We ran DFT (r2SCAN) on a random solid solution of Co2MnGe0.5Sn0.5 (space group Fm-3m, no. 225) and found that its mean sizes of spin moments in atomic spheres (Co) is 1.04 μB, its mean sizes of spin moments in atomic spheres (Mn) is 3.26 μB and its mean sizes of spin moments in atomic spheres (Sn) is 0.05 μB. When a random alloy of Pb0.938V0.062O (space group P4/nmm) is calculated with r²SCAN+rVV10, the mean sizes of spin moments in atomic spheres (V) is 1.73 μB. We ran r²SCAN+U on a random alloy of V1.5Fe0.5O3 (space group C2/c) and found that its mean sizes of spin moments in atomic spheres (V) is 1.44 μB, its mean sizes of spin moments in atomic spheres (Fe) is 3.87 μB and its mean sizes of spin moments in atomic spheres (O) is 0.06 μB. We ran DFT (r2SCAN) on a random alloy of Cu2Zn0.25Fe0.75SiS4 (space group Pmn21) and found that its mean sizes of spin moments in atomic spheres (Fe) is 3.21 μB. When a random solid solution of Sr4Ir0.75Pd0.25O6 (space group R-3c, no. 167) is calculated with DFT (r2SCAN), the mean sizes of spin moments in atomic spheres (Ir) is 0.47 μB. When a random solid solution of Ti0.25Al0.75N (space group P63mc, no. 186) is calculated with DFT (r2SCAN), the mean sizes of spin moments in atomic spheres (Ti) is 0.19 μB. We ran r²SCAN+U on a random solid solution of Mg0.125Ni0.875MoO4 (space group P2/c, no. 13) and found that its mean sizes of spin moments in atomic spheres (Ni) is 1.69 μB. We ran DFT (r2SCAN) on a random solid solution of CoPdMnAl (space group Fm-3m, no. 225) and found that its mean sizes of spin moments in atomic spheres (Co) is 1.41 μB, its mean sizes of spin moments in atomic spheres (Pd) is 0.25 μB, its mean sizes of spin moments in atomic spheres (Mn) is 3.58 μB and its mean sizes of spin moments in atomic spheres (Al) is 0.07 μB. When a random alloy of Fe2.25Cu0.75Sn (space group P63/mmc) is calculated with DFT (r2SCAN), the mean sizes of spin moments in atomic spheres (Fe) is 2.81 μB and the mean sizes of spin moments in atomic spheres (Sn) is 0.07 μB. When a random solid solution of Mg1.5Ni0.5GeO4 (space group Fd-3m, no. 227) is calculated with r²SCAN+U, the mean sizes of spin moments in atomic spheres (Ni) is 1.69 μB. We ran DFT (r2SCAN) on a random alloy of V0.25Zr0.75N (space group Fm-3m) and found that its mean sizes of spin moments in atomic spheres (V) is 1.75 μB. We ran r²SCAN+U on a random solid solution of YAl0.125V0.875O3 (space group Pnma, no. 62) and found that its mean sizes of spin moments in atomic spheres (V) is 1.52 μB.